Simulation summary

compound & symmetry & functional & result \\
\hline
Cd2MgSTe2 & Imm2, no. 44 & DFT (r2SCAN) & formation energy -0.84 eV per atom \\
NbWRu6Si4 & I4/mmm, no. 139 & vdW-DF-C09 & density of states within about 0.4 eV of the Fermi level 0.499 states/eV per atom \\
RbNa2AgO2 & Pnnm, no. 58 & DFT (r2SCAN) & lattice constant a 5.643 Å; lattice constant b 10.04 Å; lattice constant c 3.996 Å; density 3.981 g/cm³; mean distance to the nearest neighbour 2.257 Å; mean distance from O to its 4 nearest neighbours 2.222 Å \\
TiTaCr4 & F-43m, no. 216 & DFT (r2SCAN) & formation energy 0.05 eV per atom \\
elpasolite Cs2NaInBr6 & - & hybrid DFT (HSE06) & volume 35.7 Å³ per atom \\
Mg2Hf2GeO8 & C2, no. 5 & AM05 & volume 11.9 Å³ per atom \\
CoNi2IrAl4 & Pmmm, no. 47 & DFT (LDA) & density of states within about 0.2 eV of the Fermi level 0.448 states/eV per atom \\
BaPbWO6 & P312, no. 149 & DFT (r2SCAN) & density 6.984 g/cm³; mean distance to the nearest neighbour 2.046 Å; lattice constant a 5.539 Å; lattice constant c 5.587 Å; mean distance from the Ba site to its 6 nearest neighbours 2.739 Å \\
ScAgS2 & P-421m, no. 113 & hybrid DFT (HSE06) & theoretical smallest direct gap 1.700 eV \\
MgNi2Sb & Immm & PBEsol+DMFT & largest lasting moment of a d shell in the paramagnet 0.036 μB; largest instantaneous moment of a d shell 0.864 μB; mass enhancement of the quasiparticles 1.204 \\
WPt & Pmma, no. 51 & DFT (PBEsol) & formation energy -0.27 eV per atom \\
Heusler Fe2GaV & - & MN15-L & theoretical smallest direct gap 0.505 eV \\